We ran r2SCAN on monoclinic As$_{32}$CaFe$_{15}$ (C2/m, No. 12) and found that its modulus of rigidity (G) is 70 GPa and its modulus of elasticity in tension is 169 GPa.
We ran r2SCAN on tetragonal CoLaNiO$_{6}$Sr (I$\bar{4}$, No. 82) and found that its formation energy is -2.2 eV/atom.
When tetragonal FeO (P4$_{2}$/mmc, No. 131) is calculated with r2SCANh, the formation energy is -1.4 eV/atom. Experimentally, FeO (Fm-3m) has a formation enthalpy of -272 kJ/mol, or -1.41 eV/atom.
We ran r2SCAN on the (110) surface of Ti5Mn7Sn4 (P-43m) and found that its surface energy is 1.4 J/m^2.
When orthorhombic AlCdSbSe (Pca2$_{1}$, No. 29) (light: sun, lifetime: 1, gap: G0W0, bands: semilocal) is calculated with a photovoltaic cell's simulation (drift-diffusion, with G0W0's gap and AMSET on r2SCAN's bands), the photovoltaic efficiency η in sunlight is 17.0 %, the Voc (solar illumination) is 1.20 V, the short-circuit current per unit incident power under solar illumination is 170 mA/W and the FF (solar illumination) is 84 %.
We ran HSE06 on Sr3VSb3 (Cmce) (remark: the magnetic order is undecided) and found that its magnetic moment per atom is 0.1 μB per atom.
We ran r2SCAN on trigonal BaGeIrO$_{6}$ (P312, No. 149) and found that its modulus of rigidity (G) is 43 GPa and its modulus of elasticity in tension is 114 GPa.
When monoclinic AuPd$_{3}$V$_{2}$ (Cm, No. 8) is calculated with r2SCAN, the modulus of rigidity (G) is 71 GPa and the modulus of elasticity in tension is 187 GPa.
We ran r2SCAN on Ta2VN5 (Pbca) and found that its magnetic moment per atom is 0.0 μB per atom.
When orthorhombic BaTaO<sub>2</sub>N (No. 26) is calculated with r2SCAN+rVV10, the formation energy is -2.7 eV/atom.
We ran PBEsol on hexagonal Fe$_{3}$SiTi$_{2}$ (P6$_{3}$/mmc, No. 194) and found that its D$_{calc}$ is 6.56 g/cm³, its energy above the lowest-energy combination of other phases is 65 meV per atom and its density of states at the Fermi energy is 0.67 per eV per atom.
When the (110) surface of MoMn (Fd-3m) is calculated with r2SCAN, the WF is 4.6 eV.